Relaxed structures from a DFT study of Mg on In's site next to O on P's site in InP (F-43m)

They can include metastable forms, forms that only their symmetry keeps from distorting, and reference structures, such as a clean host or a free molecule. Many lattices were held, and may come from another functional. Learned potentials proposed many of the starting structures, and made any amorphous part.

A supercell with the defect (107 In, 1 Mg, 1 O and 107 P atoms), relaxed in r2SCAN:
216
Lattice="0 0 17.7201 0 17.7203 0 -17.7203 0 0" pbc="T T T"
In -11.832 -0.001 0.002
In -14.848 2.873 0.034
In -8.859 2.95 0.001
In -11.832 5.889 0.008
In -5.9 5.901 0
In -0.002 5.889 0.002
In -14.771 8.862 0.002
In -8.849 8.872 0.004
In -2.947 8.853 -0.001
In -11.82 11.82 0
In -5.867 11.854 -0.001
In -8.869 14.774 -0.001
In -2.831 14.89 0.13
Mg -0.281 17.437 0.284
P -16.374 1.349 1.415
P -4.353 1.419 1.455
P -10.343 1.477 1.473
P -13.326 4.395 1.461
P -7.354 4.401 1.48
P -1.474 4.409 1.474
P -16.244 7.378 1.473
P -10.338 7.382 1.474
P -4.425 7.381 1.476
P -1.473 10.336 1.474
P -13.319 10.366 1.48
P -7.357 10.364 1.471
P -10.34 13.295 1.476
P -16.303 13.368 1.456
P -4.37 13.35 1.492
P -13.312 16.247 1.473
P -7.384 16.247 1.473
O -1.49 16.229 1.492
In -0.13 14.889 2.831
In -2.831 17.59 2.83
In -8.868 0.001 2.946
In -14.792 0.054 2.913
In -17.667 2.929 2.913
In -5.856 2.909 2.942
In -11.825 2.956 2.946
In -14.765 5.896 2.946
In -8.847 5.893 2.944
In -2.937 5.895 2.936
In -11.828 8.873 2.944
In -5.904 8.859 2.945
In 0.001 8.852 2.947
In -8.862 11.817 2.945
In -14.812 11.865 2.942
In -11.826 14.784 2.936
In -2.955 11.798 2.955
In -5.922 14.766 2.954
P -1.456 1.418 4.353
P -13.294 1.474 4.426
P -7.371 1.469 4.415
P -16.246 4.427 4.426
P -10.335 4.426 4.423
P -4.417 4.42 4.416
P -13.294 7.385 4.423
P -7.379 7.381 4.424
P -1.477 7.38 4.425
P -16.252 10.35 4.415
P -10.34 10.342 4.424
P -4.432 10.335 4.432
P -13.301 13.304 4.416
P -7.385 13.289 4.431
P -1.492 13.351 4.37
P -10.34 16.244 4.425
P -4.37 16.228 4.37
P -16.303 16.265 4.352
In -17.718 0.003 5.903
In -11.82 0 5.9
In -5.867 0 5.866
In -8.852 2.947 5.897
In -2.942 2.909 5.856
In -14.764 2.957 5.899
In -11.813 5.907 5.901
In -5.897 5.897 5.897
In -0.001 5.901 5.9
In -14.773 8.868 5.897
In -8.861 8.859 5.9
In -2.946 8.859 5.903
In -11.824 11.824 5.896
In -5.909 11.812 5.908
In 0 11.854 5.866
In -14.812 14.778 5.855
In -8.862 14.775 5.903
In -2.955 14.765 5.922
P -16.243 1.478 7.377
P -10.335 1.473 7.378
P -4.416 1.468 7.37
P -13.29 4.431 7.383
P -7.379 4.426 7.379
P -1.48 4.401 7.354
P -16.248 7.385 7.378
P -10.336 7.384 7.381
P -4.424 7.38 7.379
P -13.294 10.341 7.379
P -7.384 10.336 7.384
P -1.471 10.364 7.356
P -16.252 13.305 7.37
P -10.34 13.296 7.379
P -4.432 13.288 7.385
P -13.319 16.24 7.354
P -7.357 16.249 7.356
P -1.473 16.247 7.384
In -2.944 5.893 8.848
In -0.004 8.871 8.849
In -11.828 14.776 8.847
In -8.849 17.716 8.848
In -2.947 0.001 8.868
In -11.815 2.948 8.862
In -5.897 2.947 8.852
In -0.002 2.949 8.858
In -14.773 5.906 8.862
In -8.858 5.904 8.858
In -11.816 8.862 8.858
In -5.9 8.859 8.861
In -14.774 11.823 8.852
In -8.861 11.82 8.861
In -2.946 11.817 8.861
In -5.904 14.775 8.861
In 0.001 14.774 8.868
In -14.771 17.718 8.858
P -13.296 1.473 10.34
P -7.378 1.472 10.335
P -1.474 1.476 10.342
P -16.247 4.425 10.341
P -10.337 4.428 10.337
P -4.423 4.426 10.335
P -13.292 7.383 10.337
P -7.381 7.384 10.336
P -1.474 7.382 10.338
P -16.248 10.342 10.335
P -10.336 10.339 10.336
P -4.424 10.341 10.34
P -13.294 13.297 10.335
P -7.379 13.296 10.339
P -1.477 13.295 10.34
P -16.244 16.247 10.342
P -10.339 16.246 10.338
P -4.425 16.244 10.34
In -5.9 -0.001 11.819
In -14.782 2.938 11.832
In -8.862 2.948 11.814
In -2.946 2.955 11.825
In -11.818 5.902 11.818
In -5.901 5.907 11.813
In -0.008 5.888 11.832
In -14.773 8.858 11.814
In -8.858 8.862 11.816
In -2.944 8.872 11.828
In -11.813 11.819 11.813
In -5.897 11.823 11.823
In -0.001 11.82 11.819
In -14.765 14.775 11.824
In -8.848 14.776 11.827
In -2.937 14.784 11.825
In -11.832 17.712 11.831
In -0.002 17.718 11.831
P -16.254 1.466 13.316
P -10.341 1.474 13.295
P -4.425 1.474 13.294
P -13.295 4.426 13.294
P -7.384 4.431 13.289
P -1.46 4.394 13.326
P -16.247 7.38 13.296
P -10.337 7.383 13.292
P -4.423 7.385 13.294
P -13.29 10.337 13.289
P -7.379 10.341 13.294
P -1.48 10.366 13.319
P -16.246 13.294 13.293
P -10.336 13.297 13.294
P -4.417 13.304 13.3
P -7.355 16.24 13.319
P -1.474 16.247 13.31
P -13.326 16.26 13.325
In -8.859 -0.001 14.77
In -2.912 0.054 14.792
In -11.833 2.938 14.782
In -0.033 2.872 14.848
In -5.899 2.957 14.763
In -14.782 5.888 14.782
In -8.862 5.906 14.772
In -2.946 5.895 14.765
In -11.815 8.858 14.772
In -5.897 8.868 14.773
In -0.002 8.862 14.771
In -14.764 11.821 14.763
In -8.852 11.823 14.773
In -2.942 11.865 14.811
In -17.667 14.807 14.791
In -11.825 14.775 14.764
In -5.856 14.778 14.811
In -14.848 17.686 14.848
P -7.378 1.478 16.242
P -10.341 4.425 16.246
P -4.425 4.426 16.246
P -13.296 7.38 16.247
P -7.378 7.385 16.248
P -1.474 7.378 16.244
P -16.243 10.343 16.242
P -10.335 10.342 16.247
P -13.294 13.295 16.246
P -10.343 16.247 16.243
P -13.317 1.467 16.253
P -16.254 4.405 16.254
P -4.416 10.35 16.251
P -7.371 13.305 16.251
P -1.456 13.367 16.302
P -4.354 16.265 16.301
P -1.413 1.346 16.374
P -16.374 16.305 16.372
In -5.904 0.003 17.717
In -2.912 2.928 17.666
In -17.718 11.817 17.717
In -14.792 14.808 17.666
